When the (0001) face of rhombohedral SnGe (#166) (hydrogen-terminated film, 7.1 Å thick) is calculated with RPBE, the ionization energy is 4.51 eV.

When the (110) face of tetragonal NbVO₄ (#109) (t_film = 4.7 Å) is calculated with DFT (PBEsol), the ionization energy is 5.08 eV.

We ran PBE+D3(BJ) on a sheet of trigonal SnSSe (#156) (2 layers thick) and found that its ionization energy is 6.25 eV.

When a sheet of GeBi2Te4 (R-3m) (2 layers) is calculated with rev-vdW-DF2, the ionization energy is 5.04 eV.

We ran revPBE on the (112̄0) face of trigonal LaLuO₃ (lanthanum lutetium oxide) (#156) (t_film = 3.8 Å) and found that its ionization energy is 4.13 eV.

We ran PBE+D3(BJ) on a sheet of HfZrS6 (Pm) (2 layers) (remark: doubtful) and found that its ionization energy is 5.96 eV.

We ran HSE06 hybrid DFT on the (112̄0) face of rhombohedral NaBiS₂ (sodium bismuth disulfide) (#166) (t_film = 16.1 Å) and found that its ionization energy is 5.27 eV.

When the (101̄0) face of wurtzite boron monophosphide (t_film = 13.9 Å) is calculated with RPBE, the ionization energy is 4.89 eV.

We ran DFT (PBEsol) on the (001) face of tetragonal AlScN₂ (#141) (t_film = 6.3 Å) and found that its ionization energy is 3.85 eV.

We ran DFT (PBE) on the (110) face of tetragonal ScYN₂ (#123) (t_film = 9.4 Å) and found that its ionization energy is 3.09 eV.

When the (010) face of orthorhombic PbGeO₄ (#65) (t_film = 6.9 Å) is calculated with revPBE+D3(BJ), the ionization energy is 7.44 eV.

We ran DFT (PBEsol) on the (110) face of tetragonal SnSe₂ (stannic selenide) (#122) (t_film = 8.2 Å) and found that its ionization energy is 5.94 eV.